Simulation summary

Formula & Space group & Theory & Alloy formation enthalpy from the R3m parent compounds InAlAsSb and InAlPSb [meV atom⁻¹] \\
\hline
In$_{4}$Al$_{4}$As$_{3}$PSb$_{4}$ & R3m, no. 160 & DFT-PBE & 1.158 \\
In$_{4}$Al$_{4}$AsP$_{3}$Sb$_{4}$ & R3m, no. 160 & DFT-PBE & 1.213 \\